Calculated properties

## CaZnO₂ [Pmc2₁, No. 26]
HSE06 results
calculated minimum direct energy gap: 3.59 eV
D_calc: 3.95 g/cm³
energy above the convex hull of competing phases: 92 meV atom⁻¹

## Cu₂BeGeTe₄ [I4̄, No. 82]
r2SCAN+rVV10 results
calculated minimum direct energy gap: 0.48 eV

## aluminum monosulfide [R3m, No. 160]
HSE06+D3 results
calculated minimum direct energy gap: 3.27 eV
D_calc: 2.35 g/cm³
energy above the convex hull of competing phases: 77 meV atom⁻¹

## phospham [P2₁2₁2₁, No. 19]
HSE06 results
calculated minimum direct energy gap: 6.39 eV
D_calc: 2.55 g/cm³
energy above the convex hull of competing phases: -42 meV atom⁻¹

## K2NiF4-type Ca2SiO4 [I4/mmm]
r2SCAN0 results
calculated minimum direct energy gap: 8.10 eV
D_calc: 3.93 g/cm³
energy above the convex hull of competing phases: 153 meV atom⁻¹
measured: Ca2SiO4 (phase not stated): density = 3.27 g/cm³ (monoclinic)

## CdBeS₂ [I4̄2d, No. 122]
HSE06 results
calculated minimum direct energy gap: 3.57 eV
calculated band-gap energy (incl. SOC): 3.56 eV

## Sb₅O₇I [Pnn2, No. 34]
HSE06 results
calculated minimum direct energy gap: 3.61 eV
calculated band-gap energy (incl. SOC): 3.36 eV
D_calc: 5.22 g/cm³
energy above the convex hull of competing phases: 11 meV atom⁻¹
measured: Sb5O7I (2MC, P21/c): optical gap = 3.3 eV (single crystal, 298 K, optical absorption edge); Sb5O7I (phase not stated): density = 5.55 g/cm³

## indium(III) sulfide [I4₁md, No. 109]
r2SCAN+rVV10 results
calculated minimum direct energy gap: 2.25 eV
measured: In2S3 (β, I41/amd): smallest direct gap = 2.03 eV (300 K, optical)

## stannite Cu₂HgSiTe₄ [I4̄2m, No. 121]
HSE06 results
calculated minimum direct energy gap: 0.88 eV
D_calc: 6.38 g/cm³
energy above the convex hull of competing phases: -19 meV atom⁻¹
measured: density = 6.551 g/cm³ (stannite, 300 K, X-ray)

## AgCd₂AlTe₄ [I4̄2m, No. 121]
r2SCAN+rVV10 results
calculated minimum direct energy gap: 1.41 eV

## SmInS₃ [Pnma, No. 62]
HSE06 results
remark: 4f levels left out
calculated minimum direct energy gap: 1.91 eV

## Ca₂P₂Se₆ [P2₁/c, No. 14]
HSE06 results
calculated minimum direct energy gap: 3.19 eV

## Bi2WO6 [Aea2]
HSE06 results
calculated minimum direct energy gap: 3.32 eV
calculated band-gap energy (incl. SOC): 3.31 eV

## Sr₂TaN₃ [C2/c, No. 15]
HSE06 results
calculated minimum direct energy gap: 3.58 eV
D_calc: 6.20 g/cm³
energy above the convex hull of competing phases: 12 meV atom⁻¹

## Bi₂Cu₅B₄O₁₄ [P1̄, No. 2]
r2SCAN+U results
calculated minimum direct energy gap: 2.20 eV

## GaS₂ [P1̄, No. 2]
HSE06 results
calculated minimum direct energy gap: 2.16 eV

## Ga2BiP [I-42d]
r2SCAN results
calculated minimum direct energy gap: 0.14 eV

## Mg2HgZn2Se5 [Cmc21]
HSE06 results
calculated minimum direct energy gap: 2.22 eV

## HfSnO₄ [Cmmm, No. 65]
HSE06 results
calculated minimum direct energy gap: 4.12 eV
calculated band-gap energy (incl. SOC): 4.12 eV

## BaSrCeZrO6 [P-1]
HSE06 results
calculated minimum direct energy gap: 4.29 eV

## NaZn₂AlS₄ [Pmn2₁, No. 31]
r2SCAN+rVV10 results
calculated minimum direct energy gap: 3.17 eV

## ordered Ga₀.₇₅Al₀.₂₅P [P4̄3m, No. 215]
HSE06 results
calculated minimum direct energy gap: 2.33 eV
calculated band-gap energy (incl. SOC): 2.27 eV
D_calc: 3.66 g/cm³
energy above the convex hull of competing phases: 4 meV atom⁻¹

## ZnMnO3 [R-3]
HSE06 results
calculated minimum direct energy gap: 3.41 eV

## Gd3Y13O24 [P1]
HSE06 results
calculated minimum direct energy gap: 5.54 eV
calculated band-gap energy (incl. SOC): 5.50 eV